Simulation summary

r²SCAN predicts that orthorhombic LiGd4AuO8 (Cmmm, #65) has an electron density of states mass of 3.5 m_e, an effective density of conduction states at 300 K of 1.7e+20 per cm³, a distance to the next conduction band of its spin of 2.01 eV, a hole mass of 2.5 m_e, a hole density of states mass of 4.9 m_e and an effective density of valence states at 300 K of 2.7e+20 per cm³.
r²SCAN gives monoclinic Ag2MgSiSe3S (Cm, #8) an elastic constant (C11) of 81.7 GPa, an elastic constant (C12) of 37.3 GPa, an elastic constant (C13) of 47.5 GPa, an elastic constant (C22) of 80.5 GPa, an elastic constant (C23) of 48.2 GPa and an elastic constant (C33) of 72.3 GPa.
r2SCAN+U+rVV10 predicts that rhombohedral Fr3Co2Br8 (R-3m, #166) has a mean Bader charge (Fr) of 0.87 e, a mean Bader charge (Co) of 1.07 e and a mean Bader charge (Br) of -0.59 e.
r²SCAN predicts that TaIr2Zn (I4/mmm) has an elastic constant (C11) of 358 GPa, an elastic constant (C12) of 217 GPa, an elastic constant (C13) of 230 GPa, an elastic constant (C33) of 399 GPa, an elastic constant (C44) of 139 GPa and an elastic constant (C66) of 178 GPa.